First-principles data

crystal; system; method; remark; result
amorphous In-Ga-Zn-O (In:Ga:Zn = 2:1:3); O atom (neighbours Zn at 2.10 Å (which has 5 O), In at 2.19 Å (5 O), In at 2.21 Å (5 O), In at 2.48 Å (6 O), In at 2.53 Å (6 O)), defect-free, quenched sample 7, 1 eV broadening, energy scale calibrated to ZnO's measured peak; r2SCAN with a full core hole; "not checked against measurements; a learned potential made the glass"; peak cross-section of the O K-edge absorption (the only peak) 1.15 Mb
amorphous In-Ga oxide (In:Ga = 1:5); O atom (neighbours Ga at 1.93 Å (which has 6 O), In at 2.04 Å (6 O), In at 2.13 Å (5 O)), defect-free, quenched sample 7, 1 eV broadening, energy scale calibrated to ZnO's measured peak; r2SCAN with half a core hole; "not checked against measurements; a learned potential made the glass"; "peak cross-section of the O K-edge absorption (1st of 3 peaks) 0.68 Mb; peak cross-section of the O K-edge absorption (2nd of 3 peaks) 0.82 Mb; peak cross-section of the O K-edge absorption (3rd of 3 peaks) 1.20 Mb"
amorphous In-Ga-Zn-O (In:Ga:Zn = 1:3:6); O atom (neighbours Zn at 1.96 Å (which has 4 O), Zn at 2.00 Å (4 O), Zn at 2.05 Å (4 O), Zn at 2.19 Å (4 O), In at 2.60 Å (6 O)), defect-free, quenched sample 5, 1 eV broadening, energy scale calibrated to ZnO's measured peak; r2SCAN with half a core hole; "not checked against measurements; a learned potential made the glass"; "peak cross-section of the O K-edge absorption (1st of 3 peaks) 1.31 Mb; peak cross-section of the O K-edge absorption (2nd of 3 peaks) 1.08 Mb; peak cross-section of the O K-edge absorption (3rd of 3 peaks) 0.70 Mb"
indium gallium oxide (amorphous, 1 In per 2 Ga); O atom (neighbours Ga at 1.84 Å (which has 4 O), Ga at 1.88 Å (5 O), In at 2.23 Å (6 O)), defect-free, quenched sample 4, rearranged to a lower form, 1 eV broadening, energy scale calibrated to ZnO's measured peak; r2SCAN with half a core hole; "not checked against measurements; a learned potential made the glass"; "peak cross-section of the O K-edge absorption (1st of 4 peaks) 0.89 Mb; peak cross-section of the O K-edge absorption (2nd of 4 peaks) 0.90 Mb; peak cross-section of the O K-edge absorption (3rd of 4 peaks) 1.35 Mb; peak cross-section of the O K-edge absorption (4th of 4 peaks) 0.44 Mb"
gallium zinc oxide (amorphous, 2 Ga per 1 Zn); mean spectrum of 8 random O atoms, defect-free, quenched sample 1, 1 eV broadening, energy scale calibrated to ZnO's measured peak; r2SCAN with a full core hole; "not checked against measurements; a learned potential made the glass"; peak cross-section of the O K-edge absorption (the only peak) 1.11 Mb
indium zinc oxide (amorphous, 5 In per 1 Zn); "O atom (of a hydroxyl; neighbours In at 2.23 Å (which has 6 O), In at 2.26 Å (5 O), In at 2.28 Å (5 O); H at 0.984 Å; 0.98 Å from the defect) at interstitial H (charge +1; as a hydroxyl; nearest metals In at 2.4 Å, In at 2.6 Å, Zn at 2.8 Å, In at 2.8 Å and In at 2.8 Å), 1 eV broadening, energy scale calibrated to ZnO's measured peak"; r2SCAN with half a core hole; "not checked against measurements; a learned potential made the glass"; "peak cross-section of the O K-edge absorption (1st of 3 peaks) 1.02 Mb; peak cross-section of the O K-edge absorption (2nd of 3 peaks) 0.96 Mb; peak cross-section of the O K-edge absorption (3rd of 3 peaks) 1.14 Mb"
amorphous In-Ga-Zn-O (In:Ga:Zn = 2:3:1); O atom (neighbours Zn at 1.89 Å (which has 4 O), In at 2.04 Å (4 O), In at 2.20 Å (6 O)), defect-free, quenched sample 3, 1 eV broadening, energy scale calibrated to ZnO's measured peak; r2SCAN with a full core hole; "not checked against measurements; a learned potential made the glass"; "peak cross-section of the O K-edge absorption (1st of 3 peaks) 0.81 Mb; peak cross-section of the O K-edge absorption (2nd of 3 peaks) 0.59 Mb; peak cross-section of the O K-edge absorption (3rd of 3 peaks) 0.64 Mb"
amorphous In-Ga-Zn oxide (In:Ga:Zn = 3:2:1); O atom (neighbours Ga at 1.86 Å (which has 5 O), Ga at 1.90 Å (5 O), In at 2.27 Å (6 O)), defect-free, quenched sample 8, 1 eV broadening, energy scale calibrated to ZnO's measured peak; LAK with a full core hole on r2SCAN geometries; "not checked against measurements; a learned potential made the glass"; "peak cross-section of the O K-edge absorption (1st of 3 peaks) 0.90 Mb; peak cross-section of the O K-edge absorption (2nd of 3 peaks) 0.75 Mb; peak cross-section of the O K-edge absorption (3rd of 3 peaks) 0.90 Mb"
indium zinc oxide (amorphous, 1 In per 1 Zn); "O atom (neighbours Zn at 1.96 Å (which has 4 O), In at 2.11 Å (5 O), In at 2.17 Å (4 O), In at 2.37 Å (6 O); 2.52 Å from the defect) at an O vacancy (charge +2; the missing O was bonded to 4 In; nearest metals In at 2.2 Å, In at 2.3 Å, In at 2.4 Å, In at 2.8 Å and Zn at 3.2 Å), 1 eV broadening, energy scale calibrated to ZnO's measured peak"; LAK with a full core hole on r2SCAN geometries; "not checked against measurements; a learned potential made the glass"; "peak cross-section of the O K-edge absorption (1st of 3 peaks) 0.98 Mb; peak cross-section of the O K-edge absorption (2nd of 3 peaks) 0.73 Mb; peak cross-section of the O K-edge absorption (3rd of 3 peaks) 0.46 Mb"
amorphous In-Ga-Zn-O (In:Ga:Zn = 1:4:1); "O atom (neighbours Ga at 1.80 Å (which has 4 O), Ga at 2.03 Å (3 O), In at 2.11 Å (5 O); 3.17 Å from the defect) at an O vacancy (charge 0; the missing O was bonded to 1 In and 3 Ga; nearest metals Ga at 1.5 Å, Ga at 2.0 Å, Ga at 2.4 Å, In at 2.5 Å and Ga at 3.2 Å), 1 eV broadening, energy scale calibrated to ZnO's measured peak"; r2SCAN with a full core hole; "not checked against measurements; a learned potential made the glass"; "peak cross-section of the O K-edge absorption (1st of 3 peaks) 0.84 Mb; peak cross-section of the O K-edge absorption (2nd of 3 peaks) 1.05 Mb; peak cross-section of the O K-edge absorption (3rd of 3 peaks) 0.43 Mb"
amorphous In-Zn oxide (In:Zn = 1:2); O atom (neighbours Zn at 1.88 Å (which has 4 O), In at 2.10 Å (5 O), In at 2.13 Å (5 O)), defect-free, quenched sample 4, 1 eV broadening, energy scale calibrated to ZnO's measured peak; r2SCAN with half a core hole; "not checked against measurements; a learned potential made the glass"; "peak cross-section of the O K-edge absorption (1st of 3 peaks) 1.07 Mb; peak cross-section of the O K-edge absorption (2nd of 3 peaks) 1.04 Mb; peak cross-section of the O K-edge absorption (3rd of 3 peaks) 0.80 Mb"
amorphous In-Ga-Zn-O (In:Ga:Zn = 4:1:1); O atom (neighbours Ga at 1.86 Å (which has 4 O), Zn at 1.96 Å (4 O), In at 2.07 Å (5 O)), defect-free, quenched sample 7, 1 eV broadening, energy scale calibrated to ZnO's measured peak; r2SCAN with a full core hole; "not checked against measurements; a learned potential made the glass"; "peak cross-section of the O K-edge absorption (1st of 3 peaks) 0.85 Mb; peak cross-section of the O K-edge absorption (2nd of 3 peaks) 0.88 Mb; peak cross-section of the O K-edge absorption (3rd of 3 peaks) 0.47 Mb"